Simulation summary

[r2SCAN] monoclinic silicon pyrophosphate in #14: highest longitudinal-optic (LO) polar mode frequency = 1318 cm-1
[r2SCAN+U] Sr₃PbNiO₆ in #167: V/N = 14.1 Å^3/atom
[r2SCAN] BaLa₂PtO₅ in #127 (remark: without LO-TO splitting): highest Γ-point phonon frequency = 693 cm-1
[r2SCAN] Rb₂LiCoH₆ in #164: average on-site force constant of Rb = 32 N/m, average on-site force constant of Li = 72 N/m, average on-site force constant of Co = 452 N/m, average on-site force constant of H = 79 N/m